First-principles data

scission of surface-bound Ru(C₂H₄)Cl₃ into surface-bound RuCl₃ and C₂H₄ on Ru(0001) was studied in rev-vdW-DF2 (remark: this method missed its lab check; further bonds break past the saddle), where its activation barrier from the adsorbed reactant equals 0.55 eV.
polar orthorhombic Hf$_{0.5}$Zr$_{0.5}$O$_2$ with Ti substituting for 18.8% of the cations (stress-free, one quasi-random Hf13Zr13Ti6O64 cell, single domain, axis 1 the long one and 3 along the polarization as counted from fluorite) was studied in PBEsol (remark: not checked against measurements; uncertain, as one strain is very soft), where its piezoelectric constant d33 equals -3.8 pm/V, its piezoelectric constant d31 equals -14.9 pm/V, its piezoelectric constant d32 equals -3.3 pm/V, its piezoelectric constant d15 equals -14.4 pm/V and its piezoelectric constant d24 equals 9.4 pm/V.
P on O's site in α-Al2O3 (space group R-3c) (net spin 1 μB at charge 0 and 0 μB at charge -1) was studied in HSE06 (remark: such energies were too low in their lab check), where its vertical emission energy if radiative (electron capture at charge 0) equals 2.54 eV, its vertical photoionization energy (electron release from charge -1) equals 4.90 eV, its vertical emission energy if radiative (hole capture at charge -1) equals 3.22 eV and its vertical photoionization energy (hole release from charge 0) equals 5.58 eV.
The reaction O-H* + Ru(EtCp)2 → O-Ru(EtCp)* + EtCpH (Ru(EtCp)2 = bis(ethylcyclopentadienyl)ruthenium) at a full inhibitor layer of butyltrihydroxysilane (bound by Si(nBu)(OH)3 → SiC4H11O3* + H*; 2.8 per nm²) on methylated amorphous SiO$_2$ with 2.8 Si-CH$_3$/nm² and 1.4 OH/nm² (model of SiOCH) (1.45 nm² cell, gas at 10 Pa) was studied in transition-state theory on rev-vdW-DF2//r2SCAN+rVV10 (remark: not checked against measurements; a higher saddle may lie on the way; a lower path may exist; one patch of a glass that a learned potential made; the slab may have a lower form; with estimated vibrations), where its log10 of the net rate per site in s⁻¹, ignoring competing reactions (150 °C) equals -43.1, its log10 of the net rate per site in s⁻¹, ignoring competing reactions (250 °C) equals -35.1 and its log10 of the net rate per site in s⁻¹, ignoring competing reactions (350 °C) equals -29.6.
cluster of 2 Ir atoms on Si(111) terminated by a single H on each top Si atom (lowest form found, including any reaction with the surface) was studied in HSE06+D3(BJ)//r2SCAN+rVV10 (remark: the same calculation in r2SCAN+rVV10 missed its lab check; it reacts with the surface, and a lower structure may well be missing), where its binding energy per atom against isolated adatoms (positive if bound) equals 0.76 eV and its binding energy per atom against free atoms (positive if bound) equals 5.58 eV.
A W atom (in C5O5W; bonded to 5 C and O, and to 3 Rh of the surface) of the adsorbed product of the step W(CO)5* → W(CO)4* + CO* (earlier: W(CO)6 dissociates at its bond to CO) on bare Rh(111) (coverage 1.01 per nm²) was studied in RPBE ΔSCF on r2SCAN+rVV10 geometries (remark: its lab check passed, but had no case like this; its calibration, in a metal, may not carry over; the product may have lower forms; less sure for a transition metal in a compound), where its core-level W 4f7/2 binding energy (from the Fermi level, calibrated to one measured line) equals 31.20 eV.
GaEt3 adsorbed on hydroxylated bixbyite Y2O3(111), with 3.1 bridging OH per nm² (coverage 0.52 per nm², intact) was studied in r2SCAN+rVV10, where its shortest bond from adsorbate C to surface Y equals 2.99 Å, its shortest bond from adsorbate H to surface Y equals 2.40 Å, its shortest bond from adsorbate Ga to surface O equals 1.95 Å and its largest change in Ga-C bond length on adsorption equals 0.104 Å.
Within RPBE, a vacant Ru site on the Al/Ru-terminated (110) facet of Ru$_2$Al$_3$ (structure type Os$_2$Al$_3$) (ideal cut) (remark: the same calculation in r2SCAN missed its lab check on pure metals' adatoms; a lower path may exist; this ideal face wouldn't be stable in equilibrium; uses lower magnetic states in which it wasn't relaxed) is found to have a migration barrier (across [-110]) of 2.54 eV and an activation energy of diffusion, formation plus migration (across [-110], stoichiometric crystal at 300 °C) of 3.01 eV.